First-principles data

With r²SCAN+rVV10, we obtain for one Re atom on suspended single-layer 1H-MoSe$_{2}$ with a vacancy cluster of one Mo plus three nearest-neighbour Se atoms, cut from the top face (relaxed adsorption geometry, approach from above) a QTAIM charge of Re of 0.25 e, a local magnetic moment on the Re atom from Hirshfeld partitioning of 0.78 μ_B, a total magnetisation of 1 μ_B, a minimum Re–Se distance of 2.42 Å and a minimum Re–Mo distance of 2.95 Å.